Calculated properties

Ir2Ni5Ga (Fmmm)
functional: r²SCAN
density of states within about 0.4 eV of the Fermi energy: 1.274 states/eV per atom

Tb2NiAs2 (P63/mmc), P substituting for As (3-fold site), 1 in 12
functional: PBEsol
density of states within about 0.4 eV of the Fermi energy: 2.623 states/eV per atom
spin polarisation in the vicinity of the Fermi level: -88.68 %
total spin magnetic moment of the cell: 72.31 μB
maximum local spin moment: 5.892 μB